- bare W(110) vs. amorphous Si3N4 (4.3 nm⁻² NH2, 4.3 nm⁻² NH), initial uptake of MoCl5 after the inhibitor benzotriazole (100 Pa; a full layer wherever it stays), gas-phase precursor at a pressure of 10 Pa: transition-state theory on rev-vdW-DF2//r2SCAN+rVV10 (no better than guessing on published processes) (remark: this method missed its lab check on sticking probabilities; first steps on ideal surfaces, not a film's selectivity; one patch of a glass that a learned potential made; the limits are for a further step that takes 1 s or no time; the slab has a lower form; this approach missed its lab check on selectivity; uptake on Si3N4 is rough; uptake on W(110) may be too high) lower estimate of log10 of the relative uptake rate, W(110) vs. Si3N4, at T = 250 °C 13.4, lower estimate of log10 of the relative uptake rate, W(110) vs. Si3N4, at T = 400 °C 11.7, lower estimate of log10 of the relative uptake rate, W(110) vs. Si3N4, at T = 550 °C 10.7, log10(uptake rate on W(110) / uptake rate on Si3N4) at 250 °C, upper limit 25.6, log10(uptake rate on W(110) / uptake rate on Si3N4) at 400 °C, upper limit 21.2, log10(uptake rate on W(110) / uptake rate on Si3N4) at 550 °C, upper limit 18.4